First-principles data

| Compound | Space group | System | Functional | Result |
|---|---|---|---|---|
| FrTlLu₂Se₄ | P2/m, no. 10 | - | HSE06 with spin-orbit coupling | calculated E_gap 1.8 eV |
| La₃MnN₅ | I4/mcm, no. 140 | - | DFT (r2SCAN) | heat of formation -1.2 eV per atom |
| Mn₃Cr₂Se₆ | R3̄, no. 148 | - | DFT (r2SCAN) | net spin moment 0.0 Bohr magnetons per atom |
| black orthorhombic cesium lead iodide | - | - | DFT (PBE) | density 4.76 g/cm3; decomposition energy (negative if stable) 10 meV per atom; cohesive energy (E_coh) 2.56 eV per atom |
| RbCaBi | P4/nmm, no. 129 | - | r²SCAN+rVV10, under hydrostatic pressure | bulk modulus from hydrostatic compression 19 GPa |
| Ti2CuAl5 | P4/mmm | - | DFT (r2SCAN) | density 4.08 g/cm3; decomposition energy (negative if stable) -15 meV per atom; cohesive energy (E_coh) 4.34 eV per atom; N(EF) 0.33 per eV per atom |
| P₃O₂F₁₁ | P1, no. 1 | non-spin-polarized | r²SCAN+D4 | cell volume per atom 15 Å³ per atom |
| ThSbS | Pnma, no. 62 | - | DFT (r2SCAN) | heat of formation -1.5 eV per atom |